Simulation summary

At the DFT (PBEsol) level, Ni at the Σ7 (21-30)[0001] symmetric tilt grain boundary in hcp Ru (1.64 solute atoms per nm²) (remark: the same calculation in r2SCAN missed its lab check) shows a segregation energy from its most stable site in bulk Ru (negative if bound) (most stable site) of -0.59 eV.

At the transition-state theory on r2SCAN+rVV10 level, the reaction O-H* + HfCp(NMe2)3 → O-Hf(C5H5)(NMe2)2* + HNMe2 (HfCp(NMe2)3 = (cyclopentadienyl)tris(dimethylamido)hafnium) at a full inhibitor layer of bis(dimethylamino)dimethylsilane (bound by SiMe2(NMe2)2 + H* → SiC4H12N* + C2H7N; 2.1 per nm²) on amorphous SiO2 with 4.1 OH/nm² (lateral cell area 1.45 nm², under 10 Pa of gas) (remark: not checked against measurements; an unconfirmed saddle; one patch of a glass that a learned potential made; the slab has a lower form; with estimated vibrations) shows a Arrhenius activation energy of the reaction from the adsorbed state (250 °C) of 0.65 eV, a log10 of the prefactor of the reaction from the adsorbed state in s⁻¹ (250 °C) of 9.8, a log10 of the rate constant of the reaction from the adsorbed state in s⁻¹ (250 °C) of 3.6 and a log10 of the reaction probability per collision (250 °C) of -9.0.

According to a mean-field microkinetic model on optB88-vdW//rev-vdW-DF2 (worse than guessing on published processes), the RuCl4–purge–SiHCl3–purge–H2–purge sequence for thermal atomic layer deposition of RuSi on RuSi(110) (CsCl prototype, Ru/Si surface termination) (doses: 10 Pa for 2 s then 100 Pa for 10 s then 100 Pa for 10 s, with 5 s purges) (remark: this model missed its lab check; growth from the precursor alone may be false; some by-products' volatility is assumed; self-limited growth, off the film's composition) has a net Ru growth per cycle (100 °C) of 0.88 atoms/nm² and a net Si growth per cycle (100 °C) of 0.010 atoms/nm².

At the rev-vdW-DF2 level, the decomposition of the MoH adsorbate to Mo and H adatoms on silicon-terminated Mo5Si3(110) (remark: the saddle has no imaginary mode on a rigid slab; DFT didn't follow the whole path) shows a Mo-H distance in the transition state (breaking bond) of 2.14 Å, a net Bader charge on the adsorbate in the transition state of -0.25 e and a zero-point correction to the forward barrier of -0.04 eV.

At the DFT (r2SCAN) level, an O atom (bonded to 1 In, 1 Ga and 1 Zn; 3.80 Å from the defect) at an O vacancy (charge 0; the missing O was bonded to 2 In, 1 Ga and 1 Zn; nearest metals Zn at 1.8 Å, In at 1.8 Å, Ga at 2.3 Å, In at 2.6 Å and Zn at 3.3 Å) in amorphous InGaZnO_x (In/Ga/Zn molar ratio 1/3/6) (remark: not checked against measurements; a learned potential made the glass; it may ionize in a larger cell; with the core hole its sign may differ) shows an initial-state O 1s binding-energy shift (relative to its element's mean in the defect-free film) of -0.42 eV and an initial-state O 1s binding-energy shift (relative to the same atom without the defect) of -0.12 eV.

At the r2SCAN ΔSCF on r2SCAN+rVV10 geometries level, a C atom (in C4H10Ga; bonded to 2 H, C and Ga; one of 2 alike) of reacted GaEt3 (split into C4H10Ga (on Si) and C2H5 (on Si)) on unpassivated silicon (100) in the p(2×2) tilted-dimer structure (coverage 0.85 × 10¹⁴ cm⁻²) (remark: its lab check passed, but had no case like this; other products may be lower) shows a core-level C 1s binding energy (from the vacuum level of the adsorbate-free surface, calibrated to one measured line) of 288.73 eV.

At the DFT (r2SCAN) level, an O atom (bonded to 1 Ga and 2 Zn; 3.17 Å from the defect) at an O vacancy holding one H (charge -1; as H on metal; the missing O was bonded to 2 In and 1 Zn; nearest metals In at 2.1 Å, In at 2.1 Å, Zn at 2.2 Å, Zn at 2.7 Å and Zn at 3.6 Å) in amorphous InGaZnO4 of low density (4.75 g/cm³) (remark: not checked against measurements; a learned potential made the glass; metals trap two of the electrons, and in HSE06 such forms are almost never as stable as charge +1; without the cell's charged background, about 0.2 eV higher per unit of positive charge; with the core hole its sign may differ) shows an initial-state O 1s binding-energy shift (relative to its element's mean in the defect-free film) of -0.36 eV and an initial-state O 1s binding-energy shift (relative to the same atom without the defect) of -0.04 eV.

At the scalar-relativistic ωB97M-V level, a free pair of neutral yttrium and molybdenum atoms (pair energy minus the sum of the isolated-atom energies, lowest state found) (remark: not checked against measurements) shows an interaction energy (1.3 Å apart) of 46.17 eV, an interaction energy (1.4 Å apart) of 27.89 eV, an interaction energy (1.5 Å apart) of 16.26 eV, an interaction energy (1.6 Å apart) of 8.982 eV, an interaction energy (1.8 Å apart) of 2.007 eV and an interaction energy (2 Å apart) of -0.435 eV.

According to r2SCAN+rVV10, the reaction OH* + EtSH → SEt* + H2O (EtSH = ethanethiol) on amorphous Al2O3 with 7.2 OH per nm² (1.11 nm² cell) (remark: one patch of a glass that a learned potential made; other bonds change too; the slab has a lower form) has a length of the new Al-S bond in the product of 2.43 Å.

According to a collision-limit estimate on r2SCAN-D4//PBE0-D3(BJ), the gas-phase reaction Co(dmap)2 → Co(dmap) + dmap (dmap: 1-dimethylamino-2-propoxo) (remark: not checked against measurements) has a log10 of an upper bound on the high-pressure rate constant in s⁻¹ (200 °C) of -28.8, a log10 of an upper bound on the high-pressure rate constant in s⁻¹ (300 °C) of -19.8 and a log10 of an upper bound on the high-pressure rate constant in s⁻¹ (400 °C) of -13.5.

According to r2SCAN on r2SCAN+rVV10 geometries, an O atom (in ClMoO2; bonded to Mo, and to Hf of the surface) of the adsorbed product of the step O-H* + MoO2Cl2 → O-MoO2Cl* + HCl on amorphous HfO2 with 6.7 OH groups/nm² (coverage 0.84 × 10¹⁴ cm⁻²) (remark: one small patch, and a learned potential made the glass; the product may have lower forms) has a Bader charge of O (ground state) of -1.00 e, a Bader charge of O (with the core hole, counting its charge) of -0.65 e and an adsorbate's gain of Bader electrons with the core hole (which overstates the charge transfer) of 0.35.

At the optB88-vdW//r2SCAN+rVV10 level, the reaction MoO2Cl2 → MoO2Cl* + Cl* on adsorbate-free (111) surface of CoSi2 whose outermost trilayer is Si-Co-Si (surface cell area 1.10 nm²) (remark: r2SCAN+rVV10 missed its lab check on barriers; a higher saddle may lie on the way; other bonds change too; the adsorbed molecule has a nearly broken bond) shows an activation barrier (from the adsorbed state) of 0.25 eV.

According to r2SCAN+rVV10//rev-vdW-DF2, the reaction Rh(CO)* → Rh* + CO* on Rh(111) precovered with 9.9 AlCl per nm² (1.01 nm² cell) (remark: the same calculation in rev-vdW-DF2 missed its lab check on clean surfaces' barriers; the layer rearranges into a higher form than its reference, and a lower one may exist; an adsorbed state may be short-lived; the slab's lower magnetic state isn't used) has a reverse activation barrier from the separately adsorbed products of 0.94 eV.

According to rev-vdW-DF2, WOCl4 adsorbed on the Ir(111)(2×2)-O surface with O in fcc hollows at 1/4 ML (coverage 0.98 per nm², reacted: split into WOCl3 (on Ir and O) and Cl (on Ir), 1 W-Cl bond opened) (remark: not checked against measurements; other products may be lower) has a reactive adsorption energy from the gas (negative if exothermic) of -2.62 eV.

According to PBE0-D3(BJ)//ωB97X-D3(BJ), the gas-phase electron-impact dissociative ionization e + AlH2F → AlH2⁺ + F + 2e (remark: not checked against measurements) has a thermochemical threshold energy at 0 K of 13.74 eV.

According to ωB97M-V//PBE0-D3(BJ), the gas-phase reaction CrO2Cl2 + NH3 → CrO2Cl(NH2) + HCl (remark: not checked against measurements) has a reaction enthalpy at 298 K of 17.1 kJ/mol, a Gibbs energy of reaction at 298 K and 1 bar of 18 kJ/mol, a Gibbs energy of reaction at 500 K and 1 bar of 17 kJ/mol and a Gibbs energy of reaction at 700 K and 1 bar of 16 kJ/mol.

According to r2SCAN + Landauer transport, the (10-13) twin boundary in WC-type WC (remark: this method missed its lab check on pure metals' clean boundaries; may not be converged) has a specific resistance of 9.53 fΩ m², a mean electron reflection probability of 70.1 % and a Landauer conductance per area of 0.07354 ×10¹⁵ S/m².

At the transition-state theory on rev-vdW-DF2//r2SCAN+rVV10 level, the reaction [C6H5N]H* + AlEt3 → [C6H5N]AlEt2* + C2H6 (AlEt3 = triethylaluminium) at a full inhibitor layer of aniline (bound by aniline → C6H6N* + ½ H2; 2.6 per nm²) on clean (110) facet of Mo (lateral cell area 1.54 nm², under 10 Pa of gas) (remark: not checked against measurements; with estimated vibrations) shows a log10 of the net rate per site in s⁻¹, ignoring competing reactions (150 °C) of -4.1, a log10 of the net rate per site in s⁻¹, ignoring competing reactions (250 °C) of -3.9 and a log10 of the net rate per site in s⁻¹, ignoring competing reactions (350 °C) of -3.7.

At the hybrid DFT (HSE06) level, a Fe-on-Si substitution in 4H-silicon carbide in P6_3mc, hexagonal (4H polytype, charge -2, spin 2, on the hexagonal site of Si, about Cs symmetry, nucleus: Fe with 4 C at 2.04 to 2.05 Å, part of the defect and with the most spin) (remark: transition-metal guests' couplings missed their lab check; sensitive to the k-mesh; the orbital term is left out, and may be large) shows a principal ⁵⁷Fe hyperfine value (smallest in size) of 0.72 MHz, a principal ⁵⁷Fe hyperfine value (middle in size) of -15.5 MHz, a principal ⁵⁷Fe hyperfine value (largest in size) of -15.5 MHz and a core-polarization part of the isotropic ⁵⁷Fe hyperfine coupling of -27.3 MHz.

At the LAK on r2SCAN geometries level, a Zn atom (bonded to 5 O; to 4 O without the defect; 1.64 Å from the defect) at an O vacancy (charge +2; the missing O was bonded to 2 Ga and 1 Zn; nearest metals Zn at 1.6 Å, Ga at 2.4 Å, Ga at 2.7 Å, Zn at 3.5 Å and Ga at 3.5 Å) in amorphous In-Ga-Zn oxide (In:Ga:Zn = 2:3:1) (remark: such values missed their lab check; a learned potential made the glass; the sign means little, as η is near 1) shows a quadrupole coupling C_Q of ⁶⁷Zn of -21.9 MHz.

At the hybrid DFT (HSE06) level, H_i near the SiO2/Si-strained Si0.75Ge0.25(110) interface (d = 5.2 Å from interface 2 into a-SiO2, bonding: 1 O (q = +1), 1 Si (q = -1)) (remark: one site in one model; one charge is only metastable; this method missed its lab check) shows a transition level above valence band of Si0.75Ge0.25 (+1/0) of 1.50 eV, a transition level below conduction band of Si0.75Ge0.25 (+1/0) of -0.61 eV, a transition level above valence band of amorphous SiO2 (+1/0) of 5.36 eV, a transition level below conduction band of amorphous SiO2 (+1/0) of 2.11 eV, a transition level above valence band of Si0.75Ge0.25 (+1/-1) of 0.94 eV and a transition level below conduction band of Si0.75Ge0.25 (+1/-1) of -0.05 eV.

According to ωB97M-V//ωB97X-D3(BJ), gaseous HfCl2(OH) (name: dichloro(hydroxo)hafnium) has a change in the cation's energy on relaxing from the neutral's geometry of -0.25 eV and a change in the anion's energy on relaxing from the neutral's geometry of -0.11 eV.

According to scalar-relativistic MP2, a free pair of neutral helium and osmium atoms (pair energy minus the sum of the isolated-atom energies, lowest state found) (remark: not checked against measurements; lacks spin-orbit coupling, which matters here) has an interaction energy (1.2 Å apart) of 6.356 eV, an interaction energy (1.3 Å apart) of 4.119 eV, an interaction energy (1.4 Å apart) of 2.914 eV, an interaction energy (1.5 Å apart) of 2.286 eV, an interaction energy (1.6 Å apart) of 1.958 eV and an interaction energy (1.8 Å apart) of 1.210 eV.

According to r2SCAN+rVV10, the pristine monoclinic ZrO2(-111) slab after swapping 5.3 O atoms per nm² for 2 Br atoms each (1.33 nm² supercell) (remark: a rebuilt layer, which a real surface needn't reach; from a provisional projection) has a mean ICOHP of the intact back bonds to O before the modification (surface Zr bonded to 1 Br of the added atoms) of -4.11 eV and a mean ICOHP of the intact back bonds to O after the modification (surface Zr bonded to 1 Br of the added atoms) of -4.14 eV.

According to RPBE, Mo self-diffusion along the coincidence interface of Mo(110) with Ru(0001) (15:16 lattice match, 24.7° rotation, strains of 3% and 0.9% in Ru) (remark: the same calculation in r2SCAN missed its lab check; an idealized interface; metastable, as the host can rebuild around the defect; may depend on the cell's width) has a migration barrier of the Mo self-interstitial (along [-111]) of 1.49 eV and a migration barrier of the Mo self-interstitial (along [1-12]) of 1.49 eV.

According to HISS, H_O (one H on an O site) in amorphous In-Ga-Zn oxide with In:Ga:Zn = 1:1:4 (avg. over sites) (remark: a learned potential made the glass; not checked against measurements; leaves out levels buried in the valence band, so may be too shallow; some of its traps are shallow in r2SCAN, and may ionise in a larger cell) has a filled Kohn-Sham defect level relative to the conduction band minimum (charge -1) of -1.24 eV.

According to TASK, Si on C's site near the interface of SiO2 on the polar faces of 4H-SiC (1.1 Å into the 4H-SiC from interface 1, the Si face, (0001), of 4H-SiC against SiO2, at a site bonded to 4 Si) (remark: one site in one model; shallow levels aren't counted) has a stable charge across the gap of 4H-SiC of 0.00 e.

According to hybrid DFT (HSE06), the As vacancy in ZB indium(III) arsenide (defect charge of +3) (remark: a lower structure may have been missed; this charge state may not be the stable one) has a distance from the vacant site to In (the 4 nearest In) of 3.23 Å.

According to B3LYP-D4/C-PCM, the first intermediate in the aqueous cleavage of the Si-O bond of Si-OH at a corner of the cage Si4O6, whose other corners bear H (a cluster model of SiO2) by HF with H3O⁺ (3 further explicit waters, etchant at 1 mol/L, its parts already together, associative path; at this point: adduct) has a Si-O distance (bond to the leaving group) of 1.688 Å, a Si-F distance (new bond) of 1.711 Å and an angle between the new bond and the bond to the leaving group of 86 degrees.

According to hybrid DFT (HSE06), wurtzite AlN with Sr on 12.5% of the cation sites and Sn on 12.5% of the cation sites (stress-free, one quasi-random Al36Sr6Sn6N48 cell, single domain) (remark: not checked against measurements) has a piezoelectric constant e33 of 1.10 C/m², a piezoelectric constant e31 of -0.51 C/m², a piezoelectric constant e15 of -0.36 C/m² and a piezoelectric constant e31,f of a clamped film of -0.89 C/m².

At the HSE06 on r2SCAN+rVV10 geometries level, rock-salt AlN with 6.25% of the cations replaced by Zn and 2.08% of the N atoms removed for charge neutrality (unstressed, disorder represented by a single Al45Zn3N47 quasirandom cell) (remark: not checked against measurements) shows a highest filled level relative to the wurtzite phase's (aligned at the anions) of 0.53 eV and a lowest empty level relative to the wurtzite phase's (aligned at the anions) of -0.18 eV.

At the r2SCAN with semicore states level, an O atom (bonded to 4 Zn at 2.01 to 2.04 Å) in a-Ga-Zn-O (cation ratio Ga:Zn = 1:2) (defect-free, melt-quenched sample 1) (remark: such values missed their lab check; a learned potential made the glass) shows a quadrupole coupling C_Q of ¹⁷O of 3.57 MHz.